Compound	Theory	Remark	Result	experiment
PdSi/β-Ga$_{2}$O$_{3}$(100) Schottky junction	r²SCAN with HSE06 band edges	this method failed its lab check	Schottky barrier Φ$_{n}$ 0.00 eV	-
AuIn$_{2}$(111) contact to ML BiOI	r²SCAN+rVV10 with HSE06 band edges	this method failed a lab check: a barrier's change between two contacts, against spectra	Schottky barrier Φ$_{n}$ -0.543 eV	-
Pbcn Mo2C(010) on P21/c La2Si2O7(001)	r²SCAN+rVV10 with HSE06 band edges	this method failed a lab check: a barrier's change between two metals on one substrate	Schottky barrier Φ$_{n}$ 2.74 eV; Schottky barrier Φ$_{p}$ 4.21 eV	-
Pt(100) contact to ML BiOBr	r²SCAN+rVV10 with HSE06 band edges	this method failed a lab check: a barrier's change between two contacts, against spectra	Schottky barrier Φ$_{n}$ -0.269 eV	-
Si/BaO interface	r²SCAN with hybrid band edges	a learned potential made the glass; this method failed its lab check	E$_{c}$(BaO) - E$_{c}$(Si) 0.726 eV; E$_{v}$(Si) - E$_{v}$(BaO) 2.127 eV	-
monolayer BiOI on Ag(110)	r²SCAN+rVV10 with HSE06 band edges	this method failed a lab check: a barrier's change between two contacts, against spectra	Schottky barrier Φ$_{n}$ -0.736 eV	-
PtPb$_{4}$/Cd$_{2}$SeTe(110) Schottky junction	r²SCAN with HSE06 band edges	this method failed its lab check	Schottky barrier Φ$_{n}$ 0.34 eV	-
Ta(110) [Im$\bar{3}$m]/PbClF(001) [P4/nmm]	r²SCAN+rVV10 with HSE06 band edges	this method failed a lab check: a barrier's change between two metals on one substrate	Schottky barrier Φ$_{n}$ 0.45 eV	-
WN on 3C-SiC(110)	r²SCAN with HSE06 band edges	this method failed its lab check	Schottky barrier Φ$_{n}$ 0.30 eV	WN on SiC (4H): Schottky barrier for electrons 0.91 eV (n-type, before anneal)
Mg(0001) contact to ML PbI$_{2}$	r²SCAN+rVV10 with HSE06 band edges	this method failed a lab check: a barrier's change between two contacts, against spectra	Schottky barrier Φ$_{n}$ -0.399 eV	-
Pt/InGaP$_{2}$(001) Schottky junction	r²SCAN with HSE06 band edges	this method failed a lab check: a barrier's change between two contacts on one III–V crystal; this method failed a lab check: a barrier's change between two nitrides or other such compounds on Si or Ge	Schottky barrier Φ$_{n}$ 0.96 eV; Schottky barrier Φ$_{p}$ 0.77 eV	-
Sc(0001) contact to ML BiOCl	r²SCAN+rVV10 with HSE06 band edges	the sheet didn't stay whole; this method failed a lab check: a barrier's change between two contacts, against spectra	Schottky barrier Φ$_{n}$ 0.069 eV	-
HoS(100) [Fm$\bar{3}$m]/BaH$_{2}$(100) [Pnma]	r²SCAN+rVV10 with HSE06 band edges	this method failed a lab check: a barrier's change between two metals on one substrate; 4f levels left out	Schottky barrier Φ$_{n}$ 0.58 eV	-
TiSi$_{2}$(010) [Fddd]/PbClF(001) [P4/nmm]	r²SCAN+rVV10 with HSE06 band edges	this method failed a lab check: a barrier's change between two metals on one substrate	Schottky barrier Φ$_{n}$ 0.36 eV	-
Sb(0001) contact to ML Bi$_{2}$Te$_{3}$	r²SCAN+rVV10 with HSE06 band edges	this method failed a lab check: a barrier's change between two contacts, against spectra	Schottky barrier Φ$_{n}$ -0.779 eV; Schottky barrier Φ$_{p}$ 1.217 eV	-
ZrC(100) [Fm$\bar{3}$m]/ZnAl$_{2}$S$_{4}$(100) [Fd$\bar{3}$m]	r²SCAN+rVV10 with HSE06 band edges	this method failed a lab check: a barrier's change between two metals on one substrate	Schottky barrier Φ$_{n}$ 1.26 eV; Schottky barrier Φ$_{p}$ 2.15 eV	-
amorphous Nb0.8Ba0.2O2.2 on monolayer WS2	r²SCAN with hybrid band edges	a learned potential made the glass; this method failed its lab check	E$_{c}$(Nb$_{0.8}$Ba$_{0.2}$O$_{2.2}$) - E$_{c}$(WS$_{2}$) 0.61 eV	-
Hf2Ga on In2AsP(001)	r²SCAN with HSE06 band edges	this method failed its lab check	Schottky barrier Φ$_{n}$ -0.05 eV	-
Pt$_{3}$Sn(111) contact to ML BiOBr	r²SCAN+rVV10 with HSE06 band edges	this method failed a lab check: a barrier's change between two contacts, against spectra	Schottky barrier Φ$_{n}$ -0.002 eV	-
monolayer BiOCl on TiN(100)	r²SCAN+rVV10 with HSE06 band edges	this method failed a lab check: a barrier's change between two contacts, against spectra	Schottky barrier Φ$_{n}$ -0.703 eV	-
GaN/Ti$_{0.9}$Sc$_{0.1}$O$_{1.95}$ interface	r²SCAN with hybrid band edges	a learned potential made the glass; this method failed a lab check: barrier for electrons	E$_{c}$(Ti$_{0.9}$Sc$_{0.1}$O$_{1.95}$) - E$_{c}$(GaN) 0.66 eV	-
monolayer BiOI on NbC(100)	r²SCAN+rVV10 with HSE06 band edges	this method failed a lab check: a barrier's change between two contacts, against spectra	Schottky barrier Φ$_{n}$ -0.669 eV	-
Cu(111) on an α-cristobalite-structured SiO$_{2}$(111) substrate	r²SCAN+rVV10 with HSE06 band edges	-	Schottky barrier Φ$_{n}$ 2.78 eV	Cu on SiO2 (amorphous): Schottky barrier for electrons 3.8 eV (film, relative to Al barrier taken as 3.2 eV, MOS C-V flatband voltage)
ZrTe$_{2}$(0001) [P$\bar{3}$m1]/Bi$_{2}$O$_{2}$S(021) [Pnnm]	r²SCAN+rVV10 with HSE06 band edges	this method failed a lab check: a barrier's change between two metals on one substrate	Schottky barrier Φ$_{n}$ 0.75 eV	-
PtSn$_{4}$/GaN(000$\bar{1}$) Schottky junction	r²SCAN with HSE06 band edges	this method failed its lab check	Schottky barrier Φ$_{n}$ 1.09 eV; Schottky barrier Φ$_{p}$ 2.06 eV	-
Si/Sr$_{0.9}$Hf$_{0.1}$O$_{1.1}$ interface	r²SCAN with hybrid band edges	a learned potential made the glass; this method failed its lab check	E$_{c}$(Sr$_{0.9}$Hf$_{0.1}$O$_{1.1}$) - E$_{c}$(Si) 1.198 eV	-
Ni(111) on SiO2(111) (α-cristobalite structure)	r²SCAN+rVV10 with HSE06 band edges	-	Schottky barrier Φ$_{n}$ 2.71 eV	Ni on SiO2 (amorphous): Schottky barrier for electrons 3.6 eV (film, metal-SiO2-Si(100) tunnel diodes, oxide 2-4 nm, mean value, C-V curves)
1T-TaSe$_{2}$ contact to ML BiOCl	r²SCAN+rVV10 with HSE06 band edges	this method failed a lab check: a barrier's change between two contacts, against spectra	Schottky barrier Φ$_{n}$ 0.37 eV	-
monolayer PbI2 on Sn(101)	r²SCAN+rVV10 with HSE06 band edges	this method failed a lab check: a barrier's change between two contacts, against spectra	Schottky barrier Φ$_{n}$ -0.21 eV	-
TaN(10$\bar{1}$0) [P$\bar{6}$2m]/InSe(0001) [P6$_{3}$/mmc]	r²SCAN+rVV10 with HSE06 band edges	this method failed a lab check: a barrier's change between two metals on one substrate	Schottky barrier Φ$_{n}$ 0.19 eV; Schottky barrier Φ$_{p}$ 0.93 eV	-
Pb(100) contact to ML BiOI	r²SCAN+rVV10 with HSE06 band edges	this method failed a lab check: a barrier's change between two contacts, against spectra	Schottky barrier Φ$_{n}$ -0.51 eV	-
Ta$_{5}$B$_{6}$(010) [Cmmm]/AlN(10$\bar{1}$0) [P6$_{3}$mc]	r²SCAN+rVV10 with HSE06 band edges	this method failed a lab check: a barrier's change between two metals on one substrate	Schottky barrier Φ$_{n}$ 2.14 eV; Schottky barrier Φ$_{p}$ 3.50 eV	-